{"formula": "In2Sc3N5", "sg": "R-3m", "case": "point defect Al(In), 1/6 substitution", "xc": "DFT (LDA)", "substitution energy [eV]": -2.6}
{"formula": "Na2Te", "sg": "Pnma", "case": "P substituting for Te, 1 in 8", "xc": "DFT (PBE)", "substitution energy [eV]": 2.7}
{"formula": "Al4NiRu", "sg": "R-3m", "case": "point defect Pd(Ru), 1/4 substitution", "xc": "DFT (PBEsol)", "substitution energy [eV]": -1.1}
{"formula": "TlPF6", "sg": "R-3m", "case": "point defect Pb(Tl), 1/4 substitution", "xc": "PET-OMat-S (machine-learned potential)", "substitution energy [eV]": 1.6}
{"formula": "TaTiC2", "sg": "R-3m", "case": "point defect Nb(Ta), 1/7 substitution", "xc": "rev-vdW-DF2", "remark": "doubtful: it includes the strain energy of another functional's geometry", "substitution energy [eV]": 0.3}
{"formula": "fluorite-type NiSi2", "case": "point defect Pt(Ni), 1/8 substitution", "xc": "DFT (PBE)", "remark": "doubtful: it includes the strain energy of another functional's geometry", "substitution energy [eV]": 0.2}
{"formula": "diamond-cubic Ge", "sg": "Fd-3m", "case": "point defect Sn(Ge), 1/32 substitution", "xc": "DFT (LDA)", "substitution energy [eV]": 0.3}
{"formula": "Ge3Si3C2", "sg": "P3m1", "case": "point defect Al(Si) (site 2 of 3), 1/12 substitution", "xc": "DFT (PBEsol)", "substitution energy [eV]": -1.4}
{"formula": "Mo2S3Se", "sg": "P3m1", "case": "P substituting for S (site 1 of 3), 1 in 12", "xc": "DFT (PBEsol)", "remark": "doubtful: it includes the strain energy of another functional's geometry", "substitution energy [eV]": 1.7}
{"formula": "Zn2Cd3BeS6", "sg": "P3m1", "case": "point defect Ag(Cd) (site 1 of 3), 1/9 substitution", "xc": "DFT (r2SCAN)", "substitution energy [eV]": 2.0}
{"formula": "anti-CdI2-type Ag2O", "case": "point defect Pb(Ag), 1/18 substitution", "xc": "DFT (LDA)", "remark": "doubtful: it includes the strain energy of another functional's geometry", "substitution energy [eV]": -1.6}
{"formula": "cubic ZrC", "case": "point defect Bi(Zr), 1/16 substitution", "xc": "DFT (PBEsol)", "substitution energy [eV]": 7.5}
{"formula": "SrBa2Si6", "sg": "P-1", "case": "point defect Rb(Ba), 1/8 substitution", "xc": "PET-MAD-S 1.6 (machine-learned potential)", "substitution energy [eV]": 1.3}
{"formula": "ZnZrP", "sg": "P31m", "case": "point defect As(P) (next to 3 Zn and 6 Zr), 1/9 substitution", "xc": "DFT (LDA)", "remark": "doubtful: it includes the strain energy of another functional's geometry", "substitution energy [eV]": 0.5}
{"formula": "Ge7Si5", "sg": "P1", "case": "As substituting for Ge (next to 3 Ge and 1 Si), 1 in 21", "xc": "DFT (LDA)", "remark": "doubtful: it includes the strain energy of another functional's geometry", "substitution energy [eV]": 0.6}
{"formula": "Sn2Si4C5Ge", "sg": "Pm", "case": "point defect Bi(Sn) (4-fold site), 1/4 substitution", "xc": "DFT (LDA)", "remark": "doubtful: it includes the strain energy of another functional's geometry", "substitution energy [eV]": 0.9}
{"formula": "GaTa3Be", "sg": "C2/m", "case": "point defect Al(Ga), 1/6 substitution", "xc": "DFT (PBEsol)", "substitution energy [eV]": 0.4}
{"formula": "TiCs2PS", "sg": "P2/m", "case": "point defect Si(P), 1/5 substitution", "xc": "PET-OMat-S (machine-learned potential)", "substitution energy [eV]": 1.4}
{"formula": "W3TaC4", "sg": "Pmm2", "case": "point defect Se(C) (next to 2 Ta and 4 W), 1/16 substitution", "xc": "DFT (PBEsol)", "substitution energy [eV]": 2.0}
{"formula": "HfZrTi2Se8", "sg": "Pmm2", "case": "Nb substituting for Ti (site 1 of 2), 1 in 4", "xc": "DFT (PBEsol)", "substitution energy [eV]": 1.1}
{"formula": "Pt2MoW", "sg": "Pmm2", "case": "point defect Cr(Mo), 1/8 substitution", "xc": "r2SCAN+rVV10", "remark": "doubtful: it includes the strain energy of another functional's geometry", "substitution energy [eV]": 0.7}
{"formula": "YCaNa3Se4", "sg": "P-43m", "case": "point defect Sr(Y), 1/4 substitution", "xc": "DFT (PBEsol)", "substitution energy [eV]": 1.1}
{"formula": "NbTaS3Se", "sg": "P3m1", "case": "point defect Bi(Ta), 1/4 substitution", "xc": "DFT (LDA)", "remark": "doubtful: it includes the strain energy of another functional's geometry", "substitution energy [eV]": 4.6}
{"formula": "Ge2SbAuTe5", "sg": "P3m1", "case": "point defect I(Te) (next to 6 Ge), 1/20 substitution", "xc": "DFT (PBE)", "substitution energy [eV]": -0.2}